## SrRhNi [Imma]
PET-OMat-S (machine-learned potential) results
lowest optical phonon at the zone centre (negative if imaginary): 77.91 cm⁻¹

## Ca4MgSe5 [R-3m, rhombohedral]
DFT (PBEsol) results
lowest optical phonon at the zone centre (negative if imaginary): 59.10 cm⁻¹

## Sr2Sc2O5 [P4/mmm, tetragonal]
rigid-ion Morse (force field) results
lowest optical phonon at the zone centre (negative if imaginary): 67.74 cm⁻¹

## AcBr2I [Cmcm, orthorhombic]
DFT (r2SCAN) results
lowest optical phonon at the zone centre (negative if imaginary): 40.19 cm⁻¹
mean electronic relative permittivity: 4.276
long-wavelength refractive index (mean over directions): 2.068

## zinc hexafluorostannate (ZnSnF6) [R-3, rhombohedral], (0001) plane strained biaxially by +3%, remaining dimensions unchanged
DFT (r2SCAN) results
lowest optical phonon at the zone centre (negative if imaginary): 97.45 cm⁻¹
mean electronic relative permittivity: 2.193
long-wavelength refractive index (mean over directions): 1.481
birefringence (extraordinary less ordinary index): 0.010

## strontium carbonate (SrCO3) [R3m, rhombohedral], +2% strain along [1-100], no Poisson relaxation
r2SCAN+D3(BJ)-ATM results
lowest optical phonon at the zone centre (negative if imaginary): 134.6 cm⁻¹
mean electronic relative permittivity: 2.716
long-wavelength refractive index (mean over directions): 1.648
measured: unstrained SrCO3 (aragonite type, Pnma): refractive index 1.62 (average over the principal directions)

## BeZnGe2As4 [I-42m, tetragonal]
DFT (r2SCAN) results
lowest optical phonon at the zone centre (negative if imaginary): 87.39 cm⁻¹

## Hg2SeTe [Pmm2]
DFT (r2SCAN) results
lowest optical phonon at the zone centre (negative if imaginary): 10.34 cm⁻¹

## Pd5AuAg2 [P2/m, monoclinic]
DFT (r2SCAN) results
lowest optical phonon at the zone centre (negative if imaginary): 55.87 cm⁻¹

## SnSb4Te7 [P-3m1, trigonal]
r2SCAN+rVV10 results
lowest optical phonon at the zone centre (negative if imaginary): 15.48 cm⁻¹

## NaIn3P2Te2 [P-4m2]
hybrid DFT (HSE06) results
lowest optical phonon at the zone centre (negative if imaginary): 27.80 cm⁻¹

## manganese disilicide (MnSi2) [P6422, hexagonal]
DFT (r2SCAN) results
lowest optical phonon at the zone centre (negative if imaginary): 86.21 cm⁻¹

## Ta3AlC2 [P63/mmc], +1% uniaxial strain along [0001]
DFT (r2SCAN) results
lowest optical phonon at the zone centre (negative if imaginary): 48.85 cm⁻¹

## GeTe2 [P3121]
DFT (PBEsol) results
lowest optical phonon at the zone centre (negative if imaginary): -31.40 cm⁻¹

## RuO4 [I-42m], at 1.5 GPa
r2SCAN+D3(BJ) results
lowest optical phonon at the zone centre (negative if imaginary): 126.7 cm⁻¹

## Rb2Cu2HfS4 [C222], +1.5% uniaxial strain along [001]
PET-MAD-S 1.6 (machine-learned potential) results
lowest optical phonon at the zone centre (negative if imaginary): 50.99 cm⁻¹

## Zr2TiAu [P4/mmm, tetragonal]
DFT (PBEsol) results
lowest optical phonon at the zone centre (negative if imaginary): 91.22 cm⁻¹

## Nb3Rh [Pm-3n, cubic]
MACE-MPA-0 (machine-learned potential) results
lowest optical phonon at the zone centre (negative if imaginary): 102.1 cm⁻¹

## Pt2Au3 [R-3m, rhombohedral], (0001) biaxial strain, ε = -1%
DFT (r2SCAN) results
lowest optical phonon at the zone centre (negative if imaginary): 26.63 cm⁻¹

## MgPb2ZnSe4 [P-42m, tetragonal]
DFT (r2SCAN) results
lowest optical phonon at the zone centre (negative if imaginary): 34.52 cm⁻¹

## Sc2HfN2 [Immm]
hybrid DFT (HSE06) results
lowest optical phonon at the zone centre (negative if imaginary): 160.8 cm⁻¹

## SrPbSe2 [P4/mmm]
DFT (LDA) results
lowest optical phonon at the zone centre (negative if imaginary): 40.52 cm⁻¹

## TiNbMoPt [F-43m], on the lattice of TiNbMoCo
hybrid DFT (HSE06) results
lowest optical phonon at the zone centre (negative if imaginary): 168.1 cm⁻¹

## Mg4SnSSe4 [R3m, rhombohedral]
DFT (r2SCAN) results
lowest optical phonon at the zone centre (negative if imaginary): 47.51 cm⁻¹